Computed values

When AlNiPtCo2Si (I212121) is calculated with LDA, the formation energy is -0.3 eV per atom. We ran N12 on SnGeSiO6 (P312) (remark: doubtful: it includes the strain energy of another functional's geometry) and found that its formation energy is -2.0 eV per atom. When the barium ruthenium nickel germanide BaRuNiGe2 (I-4m2) is calculated with revTPSS, the formation energy is -0.5 eV per atom. When intermetallic CuNiBi2In8 (I4/mmm) is calculated with GGA-PBEsol, the formation energy is 0.0 eV per atom. We ran SevenNet-l3i5 (machine-learned potential) on Rb2PdCuCl6 (Fm-3m) and found that its formation energy is -1.1 eV per atom. When MgScInGa (Pmmm) is calculated with OFR2, the formation energy is -0.4 eV per atom. When intermetallic Pd3Ag3Sn2 (P-6m2) is calculated with AM05, the formation energy is -0.3 eV per atom. When intermetallic Sr2AgAu3Al6 (P-6m2) is calculated with MS-PBEl, the formation energy is -0.5 eV per atom. We ran GGA-PBEsol on the barium titanium arsenide BaTiAs2 (P63/mmc) and found that its formation energy is -0.9 eV per atom. When ordered Cd0.5Zn0.5S0.25Se0.75 (Amm2) is calculated with GGA-PBEsol, the formation energy is -0.6 eV per atom. When intermetallic ZrVCr4 (F-43m) is calculated with LDA, the formation energy is 0.0 eV per atom. We ran RPA@r²SCAN on the cesium potassium bromide CsK2Br3 (Immm) and found that its formation energy is -2.1 eV per atom. When the hafnium boride Hf3B4 (Immm) is calculated with HSE06, the formation energy is -0.9 eV per atom. We ran HSE06 on the vanadium gold tin carbide V4AuSnC2 (P-6m2) and found that its formation energy is -0.4 eV per atom. We ran MACE-MPA-0 (machine-learned potential) on HfGe3Zr4N2 (Fmmm) (remark: doubtful: it relaxed to a cell whose proportions differ from the given one's by over 8%) and found that its formation energy is -0.4 eV per atom. We ran BEEF-vdW on HfTe4 (P4/mcc) and found that its formation energy is -0.5 eV per atom.